Computed values

According to GGA-PBE, ZrTa4C5 (R-3m, no. 166) (5 GPa) has a cell volume per atom of 11.4 A^3/atom. According to GGA-PBEsol, NiAuGe2 (Pmn21) has a cell volume per atom of 16.4 A^3/atom. At the r²SCAN level, CuAlTi2O6 (R3, no. 146) (-2.25% equibiaxial strain in (0001)) shows a unit-cell parameter a of 4.902 Å, a lattice parameter c of 13.72 Å, a mass per unit volume of 4.926 g/cm³, a mean nearest-neighbor separation of 1.881 Å, a shortest Al nearest-neighbour distance of 1.877 Å and a longest Al bond length in the first coordination shell of 1.950 Å. At the PBE+U level, K3PdNiO4 (Cmcm, no. 63) shows a formation energy per atom of -1.34 eV per atom. According to GGA-PBEsol, ThZr2O6 (P-31m, no. 162) has a directionally averaged hole effective mass (harmonic mean) of 1.375 m_e, a shear modulus (VRH average) of 69.01 GPa, an isotropic Young's modulus in the Voigt–Reuss–Hill (VRH) scheme of 182.2 GPa, a maximum zone-centre phonon frequency ω_max of the modelled cell of 686.7 cm-1, a Hill-averaged Poisson ratio of 0.320 and a polycrystalline longitudinal sound velocity of 6.241 km s⁻¹. At the GGA-PBE level, MoC (P6_3/mmc, no. 194) shows a formation energy per atom of -0.04 eV per atom. When MoC (simple hexagonal, P-6m2) is measured, the formation enthalpy is -8.4 kJ/mol (298 K). At the PBE+D3(BJ) level, Nb2MoReS8 (Pmm2, no. 25) shows a longest Nb bond length in the first coordination shell of 2.451 Å. According to MACE-MPA-0 (machine-learned potential), KBi4O6I (P6/mmm) has a C11 of 62.06 GPa, a C12 of 28.83 GPa, a C13 of 11.43 GPa, a C33 of 39.63 GPa and a C44 of -0.89 GPa. At the GGA-PBEsol level, CoCu3Al3 (Imm2, no. 44) ((100) in-plane biaxial strain of +2.25%, no out-of-plane cell relaxation) (remark: doubtful) shows an average in-plane stress (σ_xx + σ_yy)/2 (tensile > 0) of 6.731 GPa. According to GGA-PBE, Ta (Im-3m) has a unit-cell parameter a of 3.316 Å, a mass per unit volume of 16.49 g/cm³, a mean nearest-neighbor separation of 2.871 Å, a shortest Ta nearest-neighbour distance of 2.871 Å and a longest Ta bond length in the first coordination shell of 2.871 Å. In experiments on Ta (Im-3m), a = 3.3 Å (cubic) and the density is 16.6 g/cm³ (cubic). According to r²SCAN, CoPt2NiAl4 (Amm2, no. 38) (+4.5% equibiaxial strain in (001)) has a cell volume per atom of 13.7 A^3/atom. According to GGA-PBEsol, DyFeCo4 (P-6m2) (-0.5% biaxial strain in the (0001) plane) has a DOS within ~0.2 eV of E_F of 2.033 states/eV per atom, a spin polarisation of the electronic states near the Fermi level of -79.71 %, a largest single-site spin moment (m_max) of 4.600 μB, an energy relative to the unstrained structure of 0.399 meV atom⁻¹ and an average in-plane stress (σ_xx + σ_yy)/2 (tensile > 0) of -1.275 GPa. At the HSE06@PBE level, InB5N6 (P-62m, no. 189) (2 GPa) shows a theoretical band gap of 3.36 eV. At the PET-OMAD-S (machine-learned potential) level, TaW3 (Pm-3n, no. 223) (-2% equibiaxial strain in (110)) shows a cell volume per atom of 16.1 A^3/atom. At the PBE+D3(BJ) level, Al4TeSe2S (P3m1, no. 156) shows a compression modulus of 30 GPa. At the LDA level, SrPbCuO3 (Imm2, no. 44) shows a DOS within ~0.2 eV of E_F of 0.124 states/eV per atom. According to GGA-PBE, TlGaPAs (R3m, no. 160) has a cell volume per atom of 26.4 A^3/atom. According to GGA-PBE, LuSc2N3 (Immm) has a frequency of the lowest Γ-point optical mode (negative values denote imaginary frequencies) of 162.0 cm-1. At the r²SCAN level, CrNiTe2 (P-3m1, no. 164) (remark: doubtful) shows a net magnetization of 0.59 μ_B/atom. According to GFN1-xTB (tight binding), Co2Ni3Si10 (I4/mmm, no. 139) has a frequency of the lowest Γ-point optical mode (negative values denote imaginary frequencies) of -64.79 cm-1. At the GGA-PBEsol level, ScGa3B3 (R3m) shows a cell volume per atom of 16.4 A^3/atom. At the GGA-PBEsol level, Pb2LaNbO6 (Pmm2) (remark: doubtful) shows a directionally averaged hole effective mass (harmonic mean) of 0.977 m_e. According to GGA-PBE, B1 LiCl has a shear modulus (VRH average) of 20.44 GPa, an isotropic Young's modulus in the Voigt–Reuss–Hill (VRH) scheme of 50.53 GPa, a C11 of 52.22 GPa, a C12 of 21.74 GPa and a C44 of 24.88 GPa. When it is measured, the shear modulus is 19.26 GPa (rock salt, 295 K, Hill average of single-crystal constants, ultrasonic pulse), the Young's modulus is 47.97 GPa (NaCl structure, polycrystal, 298 K, Voigt-Reuss-Hill average of single-crystal constants, from single-crystal elastic constants), the C11 is 49.4 GPa (single crystal, 300 K), the C12 is 23.1 GPa (single crystal, 295 K) and the C44 is 24.6 GPa (rock-salt, single crystal, 298 K). At the AM05 level, Li3Hg2SbO6 (C2/m, no. 12) shows a formation energy per atom of -1.33 eV per atom.